Simulation summary

CeAgIBr4 [C2/m, No. 12] by r2SCAN+rVV10 => formation energy -1.23 eV/atom
K2Na(O2)2 [Ibam, No. 72] by r²SCAN => formation energy -1.09 eV/atom
MoNi12Al3 [P4/mmm, No. 123] by r²SCAN => formation energy -0.33 eV/atom
Mn2PdS4 [Fd-3m, No. 227] by r²SCAN => formation energy -0.74 eV/atom
Ti4Rh3Zn [P4/mmm, No. 123] by r²SCAN => formation energy -0.64 eV/atom
Y4NCl6 [Pbam, No. 55] by r2SCAN+rVV10 => formation energy -2.36 eV/atom
CsIr2As2 [I4/mmm, No. 139] by r²SCAN => formation energy -0.57 eV/atom
Zr3MnCo7Ir [R3m] by r²SCAN => formation energy -0.30 eV/atom
Y2FeAl4Ge2 [I4/mmm] by r²SCAN => formation energy -0.59 eV/atom
Sr6Co5O15 [C2, No. 5] by r2SCAN+U => formation energy -2.11 eV/atom
BaAg2AlSe4 [I222, No. 23] by r2SCAN+rVV10 => formation energy -1.00 eV/atom
Zr4CoAl [I422, No. 97] by r²SCAN => formation energy -0.19 eV/atom
DyAl [Pm-3m, No. 221] by r²SCAN => formation energy -0.45 eV/atom
Gd3Cu2CmO8 [P4mm] by r2SCAN+U => formation energy -2.91 eV/atom
ordered RuSb0.5As1.5 [Pm, No. 6] by r²SCAN => formation energy -0.37 eV/atom
Y5Bi3 [Pnma] by r2SCAN+rVV10 => formation energy -0.89 eV/atom
La10Ge4N3 [I4/mmm, No. 139] by r²SCAN => formation energy -1.04 eV/atom
Ca3In8 [C2/m] by r²SCAN => formation energy -0.38 eV/atom
ZnVF5 [P21/c] by r2SCAN+U => formation energy -2.90 eV/atom
BaAu2Sn [R-3m, No. 166] by r²SCAN => formation energy -0.61 eV/atom
Rb3SeI [Pnma, No. 62] by r2SCAN+rVV10 => formation energy -1.41 eV/atom
Mn5Co6As [Immm] by r²SCAN => formation energy -0.17 eV/atom
Ba2Ni2CuN2 [Cmce, No. 64] by r²SCAN => formation energy -0.46 eV/atom
Rb2K2SI2 [I4/mmm] by r2SCAN+rVV10 => formation energy -1.44 eV/atom
TiWN2 [P4/mmm, No. 123] by r²SCAN => formation energy -0.90 eV/atom
Sr5In3 [P63/mcm, No. 193] by r²SCAN => formation energy -0.42 eV/atom
FeIr5 [Cm, No. 8] by r²SCAN => formation energy -0.03 eV/atom
SrIn3Al [I4mm, No. 107] by r²SCAN => formation energy -0.37 eV/atom
Mg4In3 [Immm] by r²SCAN => formation energy -0.12 eV/atom
CeSc2Br6 [C2/m] by r2SCAN+rVV10 => formation energy -1.80 eV/atom
Rb2PbGeO4 [Pmmn] by r²SCAN => formation energy -1.71 eV/atom
KPbCo2Cl8 [R-3, No. 148] by r2SCAN+U+rVV10 => formation energy -1.17 eV/atom